Calculated properties

Crystal, Space group, System, Method, Remark, Result
hafnium(IV) oxide, Pca2_1, "Mg-F pair (Mg_Hf–F_O), charge 0, spin 1/2, on the O site with 3 Hf at a mean 2.10 Å, about C1 symmetry, nucleus: Hf with 7 O at 2.02 to 2.24 Å, 2.24 Å from the atom with the most spin", hybrid DFT (HSE06), this charge is never the stable one; the electron may be partly the host's own, Voronoi atomic spin population ρ -0.010 electrons; site-projected net spin of p character (PAW sphere) -0.001 electrons; integrated d spin density inside the atomic PAW sphere -0.010 electrons
"RuCp2 adsorbed on hydroxylated α-Al2O3(1-102), with 4.1 terminal OH and 4.1 bridging OH per nm²", -, "molecular adsorption, coverage 0.82 nm⁻²", r²SCAN+rVV10, -, E_def(surface) 0.10 eV; deformation energy of the adsorbate 0.04 eV; ΔE_int of the deformed adsorbate and slab -0.94 eV; adsorption energy contribution from nonlocal vdW correlation -0.48 eV
LiF(100), -, "ligand transfer F* + SiHCl(CH3)2 → H* + SiFCl(CH3)2, which hands H to a top Li atom (originally bonded to 5 F), 1.18 nm² cell", RPBE//r²SCAN+rVV10, r2SCAN+rVV10 missed its lab check on barriers; a lower path may exist; a surface atom is also pulled from its site; the product has a lower form; the saddle may be that of another motion, overall activation barrier including product desorption (maximum energy increase from any state to a subsequent one) 2.97 eV
reaction TaCl5* + Si* → TaCl4* + SiCl* on Si-terminated TaSi2(10-12) precovered with 11.8 Si per nm², -, 1.53 nm² of surface per periodic cell, r²SCAN+rVV10//rev-vdW-DF2, the same calculation in rev-vdW-DF2 missed its lab check on clean surfaces' barriers; a ligand has nearly left the adsorbed molecule; the surface itself rearranges, E_act vs. separately adsorbed reactants 0.83 eV